Computed values

compound & space group & system & functional & result \\
\hline
α-Al2O3 & R-3c & Ta on Al's site & DFT (r2SCAN) & distance from the Ta atom to its nearest neighbour, O (charge 0) 2.03 Å; displacement of the Ta atom from the lattice site (charge 0) 0.08 Å; distance from the Ta atom to its nearest neighbour, O (charge -1) 2.11 Å; displacement of the Ta atom from the lattice site (charge -1) 0.04 Å; distance from the Ta atom to its nearest neighbour, O (charge -2) 2.10 Å; displacement of the Ta atom from the lattice site (charge -2) 0.19 Å \\
tetragonal SnO & - & interstitial Ta atom & DD-RSH-CAM & distance from the Ta atom to its nearest neighbour, O (charge +3) 1.92 Å; distance from the Ta atom to its nearest neighbour, O (charge +2) 1.94 Å; distance from the Ta atom to its nearest neighbour, O (charge +1) 1.95 Å; distance from the Ta atom to its nearest neighbour, O (charge 0) 1.96 Å \\
YAG (Y3Al5O12) & - & Ta substituting for Al, at the 16a Wyckoff position with 6 O nearest neighbours, average distance 1.92 Å & hybrid DFT (HSE06) & distance from the Ta atom to its nearest neighbour, O (charge +2) 1.97 Å; displacement of the Ta atom from the lattice site (charge +2) 0.00 Å; distance from the Ta atom to its nearest neighbour, O (charge +1) 1.98 Å; displacement of the Ta atom from the lattice site (charge +1) 0.00 Å; distance from the Ta atom to its nearest neighbour, O (charge 0) 2.08 Å; displacement of the Ta atom from the lattice site (charge 0) 0.00 Å \\
wurtzite BeO & P63mc & Ta on Be's site & DD-RSH-CAM & distance from the Ta atom to its nearest neighbour, O (charge -4) 2.00 Å; displacement of the Ta atom from the lattice site (charge -4) 0.47 Å; distance from the Ta atom to its nearest neighbour, O (charge -5) 2.01 Å; displacement of the Ta atom from the lattice site (charge -5) 0.44 Å \\